crystal; theory; remark; bond dissociation energy at 0 K [eV]
the gas-phase dissociation SeMeCl → SeCl + CH3; r2SCAN-D4//ωB97X-D3(BJ); not checked against measurements; 2.41